compound & case & functional & remark & result \\
\hline
CCHCHCHC(C)CHC adsorbed on Ru(10-11) & - & optB88-vdW//rev-vdW-DF2 & the same calculation in rev-vdW-DF2 missed its lab check & formation energy referenced to gas-phase CH$_{4}$ and H$_{2}$ 6.98 eV \\
Al(CH$_{2}$CHCH$_{2}$)(CH$_{3}$) on Al/Co-terminated CoAl(110) & - & RPBE//rev-vdW-DF2 & the same calculation in rev-vdW-DF2 missed its lab check & E$_{form}$ (ref. Al(s), CH$_{4}$(g), H$_{2}$(g)) 2.77 eV \\
F_i defect in amorphous In-Zn oxide, cation ratio In:Zn = 1:1 & fluoride site at q = -1, bond lengths F–In 2.10 and 2.45 Å, F–Zn 2.44 Å, E$_{F}$ at the CBM, referenced to ½F$_{2}$ & DFT-r2SCAN & a learned potential made the glass; not checked against measurements; one site in one model & E$_{f}$ (q = -1) -3.16 eV \\
CH$_{3}$N adsorbate on Si-terminated RhSi(011) with the MnP structure (lattice axes b < a < c) & - & RPBE//rev-vdW-DF2 & the same calculation in rev-vdW-DF2 missed its lab check & formation energy (gas-phase references: CH$_{4}$, NH$_{3}$, H$_{2}$) 2.06 eV \\
H* on Mo(110) with 2.7 pre-adsorbed N(CH$_{3}$)$_{2}$* per nm² & cell cross-section 1.12 nm^2 & r2SCAN+rVV10//rev-vdW-DF2 & the same calculation in rev-vdW-DF2 missed its lab check on clean surfaces & formation energy referenced to gas-phase H$_{2}$ -0.86 eV; adsorption energy penalty vs. the clean surface (positive = weaker binding) -0.05 eV \\
peroxide defect (q = +2) formed by hole self-trapping in amorphous In-Ga oxide with In:Ga = 1:2 & within a few Å of an O site at the valence band maximum, originally coordinated to three Ga atoms at 1.84, 1.88 and 1.96 Å, Fermi level at the CBM, referenced to the defect-free film & HISS & a learned potential made the glass; not checked against measurements, and a related check on crystals missed; one site in one model & E$_{f}$ (q = +2) 4.82 eV \\
F interstitial defect in amorphous InGaZnO$_{4}$, cooling rate = 3 K/ps & fluoride site in the -1 state, F–cation distances 1.99 Å (Ga) and 2.19 Å (In), E$_{F}$ at the CB edge, ref. ½F$_{2}$ & HSE06 (relaxed in HSE06) & a learned potential made the glass; not checked against measurements; one site in one model & E$_{f}$ (q = -1) -3.55 eV \\
amorphous In-Ga-O (In:Ga = 1:1) containing one interstitial N$_{2}$ molecule & adjacent to a void, where the charge 0 state is an N$_{2}$ molecule with no metal bound to either N, Fermi energy at the conduction band edge, relative to gaseous N$_{2}$ & DD-PBE0 & a learned potential made the glass; not checked against measurements; without dispersion; one site in one model & E$_{f}$ (q = 0) 1.40 eV \\
fluorine substituting for oxygen in amorphous indium gallium zinc oxide (In:Ga:Zn = 1:3:2) & O site, host d(O–Ga) = 1.86, 1.87, 2.19 Å and d(O–In) = 2.30 Å, E$_{F}$ = E$_{CBM}$, μ = ½E(F$_{2}$) and ½E(O$_{2}$) & DFT-r2SCAN & a learned potential made the glass; not checked against measurements; one site in one model & E$_{f}$ (q = +1) -0.62 eV \\
Ru(cyclo[CH2CHCHCHCHCH])(CO)3 adsorbed on Ru/Si-terminated CsCl-type RuSi(110) & - & RPBE//rev-vdW-DF2 & the same calculation in rev-vdW-DF2 missed its lab check & formation energy w.r.t. Ru(s) + CH$_{4}$(g) + H$_{2}$O(g) + H$_{2}$(g) 13.85 eV \\
Rh(CH$_{2}$CHCH) adsorbed on the Rh(211) surface & - & rev-vdW-DF2 & this method missed its lab check & E$_{form}$ (ref. Rh(s), CH$_{4}$(g), H$_{2}$(g)) 2.31 eV \\
MoF adsorbed on Si-terminated tetragonal MoSi2(112) precovered with 12.1 F per nm² & 1.24 nm² cell & rev-vdW-DF2 & this method missed its lab check on clean surfaces; the surface itself rearranges; may include a further rebuilding of the surface & E$_{form}$ (ref. Mo(s), HF(g), H$_{2}$(g)) -0.31 eV \\
Ta((CH3)3CN) adsorbed on N-terminated ε-TaN(10-11) & - & r2SCAN+rVV10//rev-vdW-DF2 & the same calculation in rev-vdW-DF2 missed its lab check & formation energy w.r.t. Ta(s) + CH$_{4}$(g) + NH$_{3}$(g) + H$_{2}$(g) 2.20 eV \\
Ir_ad on fcc Ir(311) & larger surface supercell with 165 sites in total, non-reconstructed & DFT-PBEsol & not checked against measurements & E$_{f}$ (relative to bulk) 0.48 eV \\
SiCH3 adsorbed on Ni/Si-terminated NiSi(111) & - & r2SCAN+rVV10//rev-vdW-DF2 & the same calculation in rev-vdW-DF2 missed its lab check & formation energy (gas-phase references: CH$_{4}$, SiH$_{4}$, H$_{2}$) -1.04 eV \\
Cp adsorbed on Al-terminated θ-CuAl2(001) & - & optB88-vdW//rev-vdW-DF2 & the same calculation in rev-vdW-DF2 missed its lab check & formation energy referenced to gas-phase CH$_{4}$ and H$_{2}$ 4.93 eV \\